First-principles data

We ran LAK on tetragonal AuInNi$_{2}$ (No. 123) (remark: doubtful) and found that its mean Fermi velocity is 4.079 10⁵ m/s.
We ran hybrid DFT (HSE06) on BaHg2 (Imma) (on the lattice of BaIn2) and found that its density of states within about 0.2 eV of the Fermi level is 0.690 states/eV per atom.